Relaxed structures from a DFT study of these cases:
- B on Si's site with added H near the interface of SiO2 on Si0.75Ge0.25(001) strained to Si
- B on Si's site near the interface of SiO2 on Si0.75Ge0.25(001) strained to Si

They can include metastable forms and reference structures, such as a clean host or a free molecule. Learned potentials proposed many of the starting structures, and made any amorphous part.

A periodic cell (BGe20H6O69Si112, net moment 1 μB), relaxed in HSE06:
208
Lattice="10.8886 0 0 0 10.8886 0 0.5327 0.1803 30.2467" pbc="T T T"
O 2.83 8.188 0.19
O 8.331 2.709 0.289
Si 4.426 4.121 0.636
Si 1.674 7.091 0.621
Si 1.298 1.268 0.72
Si 3.951 9.311 0.655
Si 7.256 1.559 0.782
Si 7.476 7.375 0.796
Si 9.167 9.108 0.769
Si 9.45 3.775 0.865
Si 2.838 5.412 1.867
Si 2.829 0.025 1.995
Si 8.334 5.52 2.005
Si 0.109 8.193 1.992
Si 5.598 8.198 1.967
Si 5.685 2.765 2.067
Si 8.301 10.846 2.117
Si 0.062 2.594 2.191
Si 4.218 1.399 3.34
Si 1.518 4.061 3.327
Si 4.217 6.774 3.279
Si 7.003 4.144 3.414
Si 9.711 6.804 3.406
Si 1.479 9.543 3.367
Si 6.865 9.546 3.428
Si 9.621 1.276 3.534
Si 2.883 2.755 4.734
Si 2.881 8.164 4.678
Si 8.304 8.187 4.741
Si 8.318 2.753 4.799
Ge 0.158 5.399 4.781
Ge 5.542 5.444 4.766
Ge 5.515 10.909 4.808
Ge 0.129 10.815 4.862
Ge 1.521 1.391 6.17
Ge 6.938 1.406 6.193
Si 4.198 4.077 6.173
Si 9.671 4.051 6.197
Ge 1.549 6.826 6.153
Ge 6.945 6.837 6.171
Si 4.161 9.496 6.157
Si 9.615 9.48 6.217
Si 8.314 5.424 7.544
Si 11.015 2.716 7.594
Si 5.556 2.758 7.572
Si 2.884 5.441 7.576
Si 11.009 8.147 7.555
Si 5.538 8.191 7.564
Si 2.848 10.863 7.555
Si 8.299 10.89 7.582
Si 4.186 1.38 8.875
Si 1.516 4.069 8.91
Si 6.958 4.082 8.917
Si 9.654 6.788 8.899
Si 1.479 9.506 8.906
Si 6.92 9.532 8.912
Si 9.637 1.37 8.964
Si 4.204 6.828 8.954
Si 8.296 8.157 10.249
Si 2.886 2.734 10.287
Si 8.306 2.772 10.348
Ge 5.604 5.444 10.335
Ge 11.009 5.405 10.306
Si 2.821 8.186 10.328
Ge 10.988 10.827 10.342
Ge 5.524 10.912 10.289
Ge 1.529 1.367 11.681
Ge 6.885 1.421 11.718
Si 4.222 4.068 11.695
Ge 1.454 6.813 11.747
Si 9.608 9.417 11.701
Si 4.159 9.565 11.686
Si 9.638 4.122 11.762
Ge 7.025 6.814 11.753
Si 5.562 8.235 13.001
Si 8.218 10.802 12.99
Si 11.035 2.728 13.051
Si 2.904 5.425 13.075
Si 2.832 10.879 13.142
Si 5.546 2.805 13.182
Si 10.782 7.969 13.188
Si 8.48 5.582 13.264
Si 9.598 1.291 14.228
Si 1.373 9.4 14.305
Si 1.51 4.093 14.408
Si 4.259 6.89 14.361
Si 6.922 9.472 14.436
Si 4.168 1.411 14.545
Si 7.012 4.18 14.488
B 9.629 6.812 14.464
Ge 10.946 5.565 15.636
Si 8.425 8.07 15.644
Si 10.885 10.759 15.58
Si 8.372 2.654 15.682
Si 2.796 8.164 15.691
Ge 5.764 5.755 15.843
Si 2.993 2.976 15.926
Ge 5.582 10.89 15.873
O 1.023 0.917 16.301
Si 10.075 3.717 16.877
Si 4.178 4.603 17.049
Si 1.746 6.559 17.041
Si 9.392 9.692 17.012
Si 7.293 1.143 17.11
Si 3.975 9.592 17.084
Si 0.768 2.074 17.407
O 2.298 2.631 17.424
Ge 7.013 7.195 17.432
O 2.95 5.572 17.566
O 8.321 10.83 17.556
H 3.058 10.52 17.801
H 9.626 4.072 18.234
O 4.995 3.972 18.31
O 6.793 2.004 18.405
O 1.072 7.193 18.381
O 9.959 8.934 18.354
Si 5.401 8.563 18.581
O 11.112 1.334 18.738
Si 6.3 3.399 19.064
O 7.525 4.466 19.117
Si 10.614 7.663 19.122
O 9.585 6.404 19.196
Si 8.002 6.014 19.352
O 5.951 9.868 19.435
O 4.839 7.523 19.734
Si 10.877 1.293 20.328
O 5.819 3.108 20.564
O 11.041 8.168 20.599
O 9.298 1.23 20.73
O 0.647 2.632 20.909
O 7.738 6.305 20.945
Si 5.632 10.422 20.926
O 0.664 10.812 20.889
O 4.63 0.795 20.984
O 3.239 2.977 21.235
Si 4.597 7.672 21.334
Si 4.699 2.348 21.433
Si 10.914 9.472 21.539
O 1.588 4.983 21.635
O 7.017 10.917 21.569
O 3.073 7.253 21.663
O 4.924 9.209 21.741
Si 8.574 0.269 21.826
Si 1.77 3.365 21.792
O 9.333 9.732 21.796
O 5.55 6.71 22.205
Si 7.036 6.115 22.392
Si 2.341 6.101 22.525
O 6.977 4.561 22.862
O 0.759 9.213 22.947
O 5.207 2.532 22.961
O 8.734 0.931 23.284
O 1.516 2.844 23.297
O 3.464 5.278 23.348
O 1.357 6.763 23.613
O 7.76 6.951 23.58
Si 6.191 3.499 23.806
H 1.962 3.263 24.036
Si 0.674 8.127 24.132
O 10.043 7.795 24.493
O 7.197 2.56 24.649
Si 8.086 1.214 24.723
O 5.316 4.339 24.88
Si 3.916 5.128 24.876
Si 8.612 7.24 24.922
O 7.183 10.821 25.178
O 1.396 8.705 25.44
O 2.735 4.238 25.553
O 4.071 6.574 25.56
O 9.316 1.471 25.742
O 8.773 5.849 25.753
O 7.953 8.378 25.881
O 5.44 8.837 25.976
H 2.857 10.645 26.138
Si 6.885 9.564 26.161
O 0.765 2.699 26.404
Si 2.148 9.466 26.646
Si 4.538 7.665 26.657
Si 10.155 2.251 26.868
Si 2.038 3.582 26.852
O 9.368 3.632 27.22
Si 8.988 5.213 27.223
O 3.228 8.4 27.264
O 3.134 2.643 27.573
O 5.323 4.153 27.661
O 6.925 10.184 27.668
O 1.627 4.779 27.846
O 5.381 6.838 27.779
O 1.069 9.954 27.756
O 5.371 1.451 28.002
O 7.612 5.399 28.044
O 10.194 6.039 27.952
O 10.34 1.19 28.089
Si 4.582 2.835 28.256
Si 6.032 5.459 28.331
Si 6.161 0.237 28.739
Si 0.585 5.536 28.811
Si 11.028 10.778 28.787
O 9.937 9.765 29.442
O 1.395 6.729 29.542
H 7.732 7.309 29.61
O 5.119 10.204 29.571
O 7.227 0.943 29.722
O 4.422 3.146 29.84
O 10.914 4.475 29.883
O 5.79 5.37 29.94
H 2.399 2.414 30.027
O 0.995 0.368 30.067

A periodic cell (BGe20H7O69Si112, charge -2), relaxed in r2SCAN:
209
Lattice="10.8886 0 0 0 10.8886 0 0.5327 0.1803 30.2467" pbc="T T T"
O 2.831 8.193 0.157
O 8.339 2.706 0.254
Si 4.434 4.114 0.635
Si 1.678 7.095 0.614
Si 3.954 9.315 0.642
Si 1.305 1.283 0.718
Si 7.263 1.559 0.774
Si 7.479 7.38 0.775
Si 9.17 9.109 0.763
Si 9.455 3.773 0.852
Si 2.838 5.407 1.854
Si 2.841 0.035 1.984
Si 8.342 5.523 1.987
Si 0.117 8.198 1.986
Si 5.6 8.201 1.956
Si 5.699 2.768 2.066
Si 8.306 10.848 2.112
Si 0.058 2.596 2.19
Si 4.23 1.401 3.345
Si 1.52 4.062 3.33
Si 4.223 6.772 3.276
Si 7.016 4.148 3.417
Si 9.718 6.804 3.404
Si 6.868 9.547 3.429
Si 1.488 9.55 3.366
Si 9.626 1.275 3.542
Si 2.89 2.756 4.735
Si 2.887 8.166 4.676
Si 8.31 8.186 4.743
Si 8.325 2.754 4.805
Ge 0.163 5.402 4.785
Ge 5.55 5.445 4.768
Ge 5.525 10.908 4.814
Ge 0.139 10.817 4.865
Ge 1.532 1.393 6.182
Ge 6.947 1.409 6.206
Si 4.206 4.076 6.184
Si 9.678 4.053 6.21
Ge 1.556 6.83 6.161
Ge 6.955 6.837 6.181
Si 4.168 9.495 6.167
Si 9.625 9.479 6.225
Si 0.136 2.717 7.597
Si 5.565 2.758 7.58
Si 2.89 5.444 7.58
Si 8.322 5.427 7.555
Si 11.016 8.147 7.564
Si 5.549 8.191 7.57
Si 2.857 10.866 7.563
Si 8.309 10.891 7.588
Si 4.2 1.378 8.898
Si 1.522 4.07 8.925
Si 6.968 4.082 8.937
Si 9.665 6.789 8.923
Si 1.488 9.508 8.924
Si 6.931 9.532 8.93
Si 9.65 1.371 8.98
Si 4.217 6.825 8.97
Si 2.892 2.735 10.294
Ge 5.614 5.443 10.346
Ge 11.016 5.399 10.317
Si 2.833 8.184 10.333
Si 8.306 8.162 10.265
Ge 5.542 10.913 10.303
Si 8.32 2.771 10.359
Ge 10.999 10.831 10.35
Ge 1.539 1.37 11.704
Ge 6.909 1.417 11.746
Si 4.228 4.069 11.713
Si 9.619 9.425 11.723
Si 4.175 9.56 11.704
Si 9.655 4.112 11.795
Ge 1.467 6.808 11.761
Ge 7.041 6.81 11.775
Si 5.58 8.233 13.007
Si 8.248 10.818 13.025
Si 11.05 2.722 13.075
Si 2.907 5.422 13.088
Si 2.847 10.88 13.148
Si 5.556 2.805 13.185
Si 10.798 7.968 13.182
Si 8.493 5.576 13.282
Si 9.636 1.288 14.295
Si 1.386 9.392 14.309
Si 1.536 4.075 14.438
Si 4.27 6.892 14.375
Si 7.017 4.169 14.51
B 9.658 6.818 14.477
Si 6.94 9.467 14.455
Si 4.181 1.414 14.565
Ge 10.969 5.544 15.63
Si 10.934 10.744 15.612
Si 8.396 2.671 15.706
Si 8.448 8.061 15.653
Si 2.81 8.17 15.693
Ge 5.769 5.742 15.843
Ge 5.596 10.89 15.879
Si 3.003 2.965 15.951
O 1.114 0.852 16.343
Si 9.821 3.971 17.01
Si 1.758 6.558 17.027
Si 9.406 9.691 17.023
Si 7.306 1.147 17.108
Si 4.189 4.6 17.061
H 8.678 5.088 17.1
Si 3.982 9.6 17.091
Si 0.693 2.14 17.297
O 2.264 2.66 17.433
Ge 7.042 7.158 17.427
O 2.969 5.584 17.584
O 8.33 10.827 17.577
H 3.077 10.528 17.828
O 5.006 3.994 18.346
O 6.778 1.979 18.425
O 1.093 7.205 18.379
O 9.952 8.934 18.389
H 9.895 3.866 18.506
Si 5.425 8.551 18.553
O 11.06 1.38 18.676
Si 6.298 3.377 19.089
Si 10.629 7.654 19.122
O 7.528 4.417 19.244
O 9.623 6.386 19.238
Si 8.034 5.974 19.313
O 5.962 9.854 19.451
O 4.852 7.507 19.719
Si 10.835 1.312 20.249
O 5.787 3.052 20.582
O 11.067 8.161 20.609
O 9.257 1.23 20.69
O 0.631 10.833 20.839
O 0.594 2.632 20.904
O 7.751 6.332 20.924
Si 5.624 10.397 20.935
O 4.589 0.747 21.033
O 3.2 2.941 21.255
Si 4.606 7.642 21.311
Si 4.662 2.311 21.447
Si 10.908 9.489 21.505
O 1.57 4.982 21.603
O 3.07 7.248 21.644
O 6.993 10.926 21.601
Si 8.562 0.273 21.8
Si 1.723 3.358 21.773
O 4.949 9.167 21.761
O 9.322 9.732 21.78
O 5.529 6.649 22.192
Si 7.039 6.096 22.347
Si 2.323 6.098 22.491
O 6.998 4.534 22.827
O 0.754 9.251 22.929
O 5.171 2.527 22.982
O 8.749 0.942 23.263
O 1.453 2.88 23.298
O 3.435 5.266 23.332
O 1.337 6.771 23.579
O 7.734 6.936 23.565
Si 6.192 3.498 23.781
H 1.952 3.285 24.013
Si 0.662 8.143 24.093
O 10.025 7.817 24.457
O 7.192 2.558 24.642
Si 8.091 1.214 24.699
O 5.341 4.378 24.853
Si 3.92 5.134 24.85
Si 8.602 7.234 24.89
O 7.192 10.811 25.152
O 1.385 8.697 25.418
O 2.763 4.225 25.549
O 4.052 6.587 25.536
O 9.317 1.467 25.731
O 8.792 5.843 25.723
O 7.941 8.358 25.872
O 5.43 8.849 25.961
Si 6.887 9.561 26.143
H 2.849 10.639 26.108
O 0.767 2.703 26.392
Si 4.528 7.672 26.638
Si 2.136 9.465 26.621
Si 2.046 3.582 26.844
Si 10.155 2.254 26.857
O 9.365 3.635 27.206
Si 8.989 5.219 27.203
O 3.217 8.405 27.251
O 3.129 2.631 27.576
O 5.309 4.156 27.637
O 1.057 9.962 27.727
O 6.941 10.182 27.65
O 1.635 4.794 27.822
O 5.371 6.841 27.759
O 10.193 6.046 27.937
O 5.382 1.447 27.966
O 7.603 5.406 28.009
O 10.338 1.203 28.086
Si 4.587 2.826 28.244
Si 6.025 5.46 28.313
Si 6.169 0.235 28.722
Si 0.588 5.54 28.799
Si 11.032 10.788 28.78
O 9.939 9.775 29.429
O 1.392 6.741 29.523
O 5.117 10.199 29.538
H 7.732 7.324 29.585
O 7.234 0.945 29.702
O 4.453 3.125 29.83
O 10.921 4.46 29.854
O 5.79 5.367 29.92
O 1.024 0.375 30.042
H 2.381 2.448 30.025

A periodic cell (BGe20H7O69Si112, charge -2), relaxed in r2SCAN:
209
Lattice="10.8886 0 0 0 10.8886 0 0.5327 0.1803 30.2467" pbc="T T T"
O 2.831 8.2 0.13
O 8.345 2.709 0.234
Si 1.68 7.11 0.617
Si 3.947 9.316 0.648
Si 1.317 1.296 0.736
Si 4.429 4.117 0.662
Si 7.271 1.575 0.785
Si 7.486 7.385 0.788
Si 9.165 9.107 0.768
Si 9.455 3.77 0.861
Si 2.834 5.416 1.852
Si 5.598 8.208 1.945
Si 2.846 0.034 1.985
Si 8.351 5.52 1.983
Si 0.113 8.205 1.982
Si 5.707 2.775 2.072
Si 8.308 10.848 2.105
Si 0.059 2.597 2.191
Si 4.233 1.408 3.332
Si 1.528 4.058 3.316
Si 4.221 6.784 3.262
Si 7.034 4.148 3.411
Si 9.723 6.806 3.392
Si 1.495 9.545 3.358
Si 6.875 9.542 3.417
Si 9.621 1.275 3.536
Si 2.895 2.756 4.709
Ge 5.55 5.443 4.743
Si 2.892 8.164 4.656
Si 8.314 8.181 4.707
Si 8.327 2.753 4.788
Ge 0.162 5.392 4.764
Ge 0.136 10.81 4.847
Ge 5.523 10.902 4.792
Ge 1.564 6.821 6.137
Si 4.17 9.488 6.146
Ge 1.539 1.389 6.154
Ge 6.949 1.405 6.184
Si 9.682 4.042 6.192
Si 4.209 4.071 6.158
Ge 6.963 6.838 6.151
Si 9.621 9.461 6.195
Si 5.557 2.751 7.547
Si 2.899 5.432 7.547
Si 8.322 5.415 7.516
Si 11.014 8.133 7.525
Si 5.554 8.188 7.528
Si 2.856 10.855 7.53
Si 8.308 10.868 7.543
Si 0.138 2.702 7.567
Si 9.652 1.336 8.926
Si 4.196 1.369 8.863
Si 1.538 4.051 8.885
Si 6.974 4.067 8.889
Si 4.233 6.82 8.924
Si 9.662 6.776 8.881
Si 1.49 9.49 8.882
Si 6.934 9.52 8.893
Si 8.306 8.149 10.215
Si 2.897 2.721 10.262
Si 8.315 2.728 10.275
Ge 5.621 5.429 10.298
Ge 11.022 5.38 10.257
Si 2.854 8.179 10.273
Ge 10.994 10.801 10.313
Ge 5.531 10.895 10.261
Ge 1.542 1.343 11.66
Ge 6.904 1.406 11.693
Si 4.246 4.052 11.669
Si 9.661 4.052 11.687
Ge 1.508 6.787 11.674
Ge 7.048 6.805 11.728
Si 9.617 9.388 11.689
Si 4.16 9.555 11.672
Si 11.046 2.696 13.017
Si 2.931 5.406 13.03
Si 5.561 8.22 12.962
Si 8.237 10.796 12.963
Si 5.555 2.797 13.149
Si 8.509 5.49 13.143
Si 10.861 7.936 13.084
Si 2.841 10.873 13.126
Si 9.597 1.278 14.231
B 9.847 6.57 14.242
Si 4.262 6.886 14.338
Si 1.364 9.389 14.286
Si 1.575 4.035 14.364
Si 7.029 4.176 14.449
Si 6.821 9.569 14.394
Si 4.172 1.439 14.537
H 9.095 7.296 15.054
Ge 11.027 5.477 15.574
Si 10.866 10.734 15.575
Si 8.37 2.672 15.664
Si 2.799 8.174 15.657
Ge 5.759 5.725 15.799
Si 3.022 2.974 15.908
Si 8.08 8.409 15.926
Ge 5.569 10.944 15.898
O 1.028 0.883 16.301
Si 10.092 3.699 16.864
Si 4.164 4.627 17.041
Si 1.736 6.576 16.988
Si 7.287 1.226 17.138
Si 3.936 9.627 17.066
Si 9.362 9.852 17.135
Si 0.782 2.054 17.394
O 2.311 2.619 17.414
Ge 6.85 7.18 17.508
O 2.943 5.608 17.561
O 8.406 0.173 17.74
H 2.998 10.543 17.776
H 9.652 4.104 18.216
O 1.024 7.218 18.32
O 6.713 2.083 18.411
O 4.953 4.084 18.372
O 9.949 9.029 18.441
Si 5.271 8.562 18.612
O 11.171 1.309 18.753
Si 6.26 3.475 19.087
Si 10.603 7.702 19.112
O 7.513 4.513 19.16
O 9.548 6.462 19.19
Si 7.968 6.072 19.367
O 5.906 9.841 19.468
O 4.68 7.561 19.794
Si 10.895 1.278 20.331
O 5.802 3.16 20.596
O 11.076 8.149 20.604
O 9.309 1.205 20.721
O 0.632 2.628 20.937
O 0.682 10.805 20.926
O 4.64 0.814 21.008
O 7.716 6.371 20.969
Si 5.623 10.423 20.951
O 3.226 2.978 21.261
Si 4.534 7.703 21.398
Si 4.696 2.37 21.454
Si 10.932 9.449 21.551
O 7.025 10.906 21.575
O 1.574 4.99 21.653
Si 8.587 0.251 21.823
Si 1.755 3.368 21.814
O 3.015 7.305 21.783
O 4.912 9.232 21.808
O 9.347 9.709 21.805
O 5.501 6.708 22.224
Si 7.002 6.145 22.405
Si 2.307 6.093 22.581
O 6.981 4.581 22.859
O 5.204 2.547 22.987
O 0.775 9.175 22.96
O 8.75 0.927 23.278
O 1.501 2.859 23.326
O 3.453 5.26 23.367
O 7.706 6.986 23.604
O 1.303 6.706 23.683
Si 6.207 3.516 23.815
H 1.966 3.268 24.064
Si 0.652 8.107 24.162
O 10.004 7.822 24.489
O 7.221 2.57 24.641
Si 8.1 1.211 24.721
O 5.346 4.37 24.89
Si 3.925 5.129 24.897
Si 8.582 7.249 24.939
O 7.185 10.818 25.16
O 1.377 8.684 25.466
O 2.759 4.216 25.565
O 4.059 6.588 25.562
O 9.33 1.46 25.739
O 8.76 5.845 25.741
O 7.939 8.378 25.916
O 5.428 8.855 25.969
H 2.859 10.626 26.102
Si 6.876 9.578 26.172
O 0.766 2.705 26.399
Si 4.537 7.678 26.666
Si 2.145 9.47 26.654
Si 10.158 2.254 26.875
Si 2.041 3.582 26.871
O 9.357 3.633 27.199
Si 8.982 5.215 27.223
O 3.225 8.408 27.275
O 3.125 2.632 27.592
O 5.287 4.175 27.65
O 1.073 9.989 27.745
O 6.932 10.205 27.665
O 1.631 4.804 27.827
O 5.392 6.853 27.774
O 10.194 6.046 27.931
O 5.383 1.464 27.968
O 7.599 5.39 28.028
O 10.339 1.208 28.099
Si 4.583 2.837 28.265
Si 6.022 5.464 28.342
Si 6.159 0.255 28.745
Si 0.585 5.55 28.814
Si 11.036 10.798 28.806
O 9.945 9.777 29.429
O 1.391 6.752 29.522
O 5.102 10.215 29.542
H 7.731 7.313 29.601
O 7.226 0.964 29.712
O 4.453 3.13 29.846
O 10.915 4.464 29.855
O 5.785 5.371 29.941
H 2.383 2.457 30.033
O 1.025 0.39 30.06

A periodic cell (BGe20H7O69Si112, charge -2), relaxed in r2SCAN:
209
Lattice="10.8886 0 0 0 10.8886 0 0.5327 0.1803 30.2467" pbc="T T T"
O 2.84 8.212 0.125
O 8.348 2.728 0.237
Si 1.687 7.122 0.608
Si 3.956 9.329 0.639
Si 1.315 1.298 0.721
Si 4.434 4.127 0.663
Si 7.277 1.586 0.777
Si 7.492 7.392 0.781
Si 9.175 9.112 0.769
Si 9.46 3.785 0.863
Si 2.84 5.431 1.851
Si 5.607 8.219 1.941
Si 2.854 0.049 1.977
Si 8.356 5.536 1.985
Si 0.128 8.217 1.98
Si 5.717 2.786 2.073
Si 8.32 10.864 2.097
Si 0.069 2.609 2.186
Si 4.244 1.416 3.332
Si 1.533 4.076 3.317
Si 4.234 6.795 3.263
Si 7.038 4.168 3.416
Si 9.736 6.822 3.386
Si 1.504 9.565 3.357
Si 6.884 9.563 3.404
Si 9.636 1.289 3.533
Si 2.91 2.776 4.71
Si 2.905 8.184 4.658
Si 8.335 8.21 4.697
Ge 5.54 0.029 4.792
Si 8.344 2.772 4.79
Ge 0.175 5.415 4.766
Ge 5.57 5.471 4.754
Ge 0.155 10.836 4.85
Ge 1.577 6.841 6.138
Si 4.188 9.508 6.148
Ge 1.558 1.414 6.158
Ge 6.966 1.421 6.181
Si 4.226 4.093 6.157
Si 9.7 4.065 6.194
Ge 6.994 6.871 6.151
Si 9.64 9.489 6.196
Si 5.58 2.772 7.545
Si 2.915 5.453 7.548
Si 8.346 5.45 7.518
Si 0.142 8.161 7.527
Si 5.58 8.207 7.535
Si 2.879 10.88 7.531
Si 0.163 2.735 7.573
Si 8.33 10.9 7.554
Si 4.22 1.392 8.865
Si 9.675 1.381 8.933
Si 1.553 4.085 8.901
Si 6.993 4.103 8.878
Si 4.252 6.84 8.915
Si 9.691 6.804 8.891
Si 1.51 9.517 8.875
Si 6.955 9.549 8.9
Si 8.332 8.177 10.221
Si 2.918 2.744 10.268
Si 8.351 2.802 10.277
Ge 5.634 5.446 10.296
Ge 11.061 5.426 10.28
Si 2.879 8.203 10.253
Ge 11.012 10.827 10.302
Ge 5.566 10.938 10.265
Si 4.191 9.576 11.645
Ge 1.556 1.365 11.659
Ge 6.94 1.476 11.674
Si 4.264 4.074 11.682
Si 9.689 4.119 11.72
Ge 1.548 6.838 11.704
Ge 7.059 6.819 11.72
Si 9.639 9.432 11.69
Si 5.573 8.227 12.939
Si 8.25 10.845 12.93
Si 11.064 2.727 13.015
Si 2.959 5.43 13.044
Si 10.853 7.992 13.114
Si 2.87 10.877 13.105
Si 5.59 2.824 13.152
Si 8.531 5.572 13.193
Si 9.629 1.289 14.212
B 9.743 6.769 14.347
Si 1.413 9.401 14.285
Si 6.936 9.506 14.318
Si 1.567 4.081 14.375
Si 4.302 6.903 14.359
Si 4.211 1.413 14.516
Si 7.077 4.191 14.473
Si 8.769 8.35 15.153
Si 10.926 10.764 15.545
Ge 10.998 5.542 15.59
Si 8.408 2.648 15.673
Si 2.816 8.162 15.681
Ge 5.827 5.768 15.825
Ge 5.616 10.874 15.831
Si 3.043 2.972 15.902
O 1.071 0.945 16.26
Si 10.109 3.719 16.867
Si 9.453 9.695 16.941
Si 4.239 4.599 17.026
Si 1.776 6.533 17.02
H 7.915 7.892 16.968
Si 7.318 1.111 17.074
Si 3.976 9.626 17.056
Si 0.808 2.082 17.381
O 2.341 2.644 17.423
O 8.322 10.765 17.522
O 3.006 5.57 17.56
Ge 6.801 7.076 17.708
H 3.065 10.591 17.735
H 9.655 4.082 18.223
O 5.054 3.972 18.314
O 9.937 8.851 18.275
O 6.814 1.939 18.409
O 1.058 7.101 18.384
O 11.165 1.319 18.728
Si 5.239 8.562 18.663
Si 6.317 3.325 19.082
Si 10.583 7.599 19.075
O 9.534 6.358 19.203
O 7.564 4.361 19.261
Si 7.972 5.935 19.458
O 5.883 9.822 19.534
O 4.537 7.601 19.812
Si 10.87 1.26 20.302
O 5.787 2.996 20.568
O 10.994 8.132 20.559
O 9.279 1.188 20.689
O 0.608 2.595 20.944
O 0.638 10.773 20.888
Si 5.596 10.382 21.022
O 4.553 0.724 21.096
O 7.787 6.266 21.059
O 3.205 2.953 21.239
Si 4.496 7.668 21.423
Si 4.653 2.299 21.462
Si 10.879 9.422 21.514
O 6.988 10.933 21.617
O 1.553 4.96 21.664
Si 8.563 0.257 21.816
Si 1.738 3.336 21.809
O 2.982 7.295 21.849
O 9.3 9.704 21.794
O 4.951 9.161 21.889
O 5.474 6.607 22.15
Si 6.97 6.074 22.436
Si 2.27 6.061 22.605
O 6.949 4.512 22.884
O 0.732 9.128 22.919
O 5.148 2.514 22.996
O 8.762 0.939 23.268
O 1.505 2.819 23.324
O 3.423 5.232 23.383
O 1.248 6.664 23.699
O 7.589 6.939 23.665
Si 6.161 3.458 23.832
H 1.966 3.239 24.057
Si 0.589 8.077 24.134
O 9.928 7.804 24.425
Si 8.1 1.185 24.714
O 7.171 2.509 24.66
O 5.313 4.323 24.909
Si 3.908 5.107 24.907
Si 8.537 7.217 24.947
O 7.218 10.765 25.14
O 1.287 8.662 25.453
O 2.735 4.211 25.58
O 4.069 6.573 25.553
O 9.319 1.46 25.74
O 8.77 5.817 25.741
O 7.922 8.334 25.957
O 5.417 8.856 25.976
H 2.808 10.595 26.025
Si 6.877 9.557 26.176
O 0.749 2.703 26.421
Si 2.098 9.453 26.61
Si 4.518 7.675 26.655
Si 10.139 2.249 26.885
Si 2.026 3.578 26.886
O 9.338 3.624 27.224
Si 8.973 5.209 27.231
O 3.186 8.397 27.23
O 3.114 2.632 27.608
O 5.27 4.188 27.657
O 1.062 9.995 27.726
O 6.934 10.218 27.656
O 1.627 4.81 27.836
O 5.363 6.864 27.783
O 10.182 6.044 27.941
O 5.383 1.478 27.966
O 7.584 5.406 28.022
O 10.317 1.2 28.107
Si 4.575 2.845 28.271
Si 6.008 5.478 28.341
Si 6.164 0.268 28.735
Si 0.582 5.562 28.816
Si 11.031 10.793 28.798
O 9.949 9.765 29.427
O 1.389 6.77 29.517
O 5.109 10.226 29.533
H 7.744 7.328 29.591
O 7.232 0.977 29.704
O 4.455 3.136 29.855
O 10.926 4.478 29.865
O 5.785 5.383 29.943
H 2.375 2.456 30.013
O 1.025 0.385 30.05
